First-principles data

GaAs [No. 216], isotropic in-plane tensile strain, (111) orientation, out-of-plane lattice spacing optimized by r2SCAN => separation of the gallium–arsenic neighbours most extended by the load when biaxially strained by 22% 2.890 Å, separation of the gallium–arsenic neighbours most extended by the load when biaxially strained by 24% 2.932 Å